Simulation summary

Within the study of a defect in HSE06 (with r2SCAN+rVV10's lattice and size correction), Si-site Sb in CdSiAsP in I2$_{1}$2$_{1}$2$_{1}$, #24 is found to have a HSE06 antimony donor ionization energy of 0.23 eV, a HSE06 defect acceptor level above the VBM of 1.76 eV and a deepest defect energy level above the VBM or below the CBM, whichever is closer (DFT-HSE06) of 0.23 eV.